Calculations on AlAs2BIn2Sb2 (Amm2, #38) with DFT-r2SCAN yield a ρ_calc of 5.291 g/cm^3, an average nearest-neighbor distance of 2.430 angstrom, an a of 4.180 angstrom, a lattice parameter b of 8.243 angstrom, a c of 12.04 angstrom and an average distance between Al and its 4 nearest neighbours of 2.556 angstrom.

With DFT-PBEsol, we obtain for AlGa3O6 (Cm, #8) a ρ_calc of 5.394 g/cm^3, an average nearest-neighbor distance of 1.857 angstrom, an a of 12.15 angstrom, a lattice parameter b of 3.005 angstrom, a c of 5.772 angstrom and a lattice parameter β (conventional cell) of 104.0 deg.

Calculations on As2BrClGa4 (Pm, #6) with DFT-PBEsol yield a ρ_calc of 4.178 g/cm^3, an average nearest-neighbor distance of 2.449 angstrom, an a of 5.910 angstrom, a lattice parameter b of 3.956 angstrom, a c of 9.249 angstrom and a lattice parameter β (conventional cell) of 90.65 deg.

With DFT-PBE, we obtain for La3O6Sc (R3, #146) a ρ_calc of 5.783 g/cm^3, an average nearest-neighbor distance of 2.232 angstrom, an a of 6.031 angstrom, a c of 15.25 angstrom and an average distance between La and its 6 nearest neighbours of 2.458 angstrom.

With DFT-PBE, we obtain for CGe3Si7Sn3 (Cm, #8) a ρ_calc of 4.160 g/cm^3, an average nearest-neighbor distance of 2.310 angstrom, an a of 17.42 angstrom, a lattice parameter b of 3.985 angstrom, a c of 9.714 angstrom and a lattice parameter β (conventional cell) of 112.1 deg.

Calculations on Ca2O8Ti3 (C2/m, #12) with DFT-PBEsol yield a ρ_calc of 3.704 g/cm^3, an average nearest-neighbor distance of 1.979 angstrom, an a of 11.07 angstrom, a lattice parameter b of 6.045 angstrom, a c of 5.030 angstrom and a lattice parameter β (conventional cell) of 110.5 deg.

Calculations on In2SbGa6Al3P12 (C2) with DFT-r2SCAN yield a ρ_calc of 3.885 g/cm^3, an average nearest-neighbor distance of 2.380 angstrom, an a of 11.28 angstrom, a lattice parameter b of 10.95 angstrom, a c of 9.032 angstrom and a lattice parameter β (conventional cell) of 110.6 deg.

Calculations on CGeSi2 (P-4m2, #115) with DFT-PBE yield a ρ_calc of 3.788 g/cm^3, an average nearest-neighbor distance of 2.087 angstrom, an average distance between C and its 4 nearest neighbours of 2.005 angstrom and an average distance between Ge and its 4 nearest neighbours of 2.332 angstrom.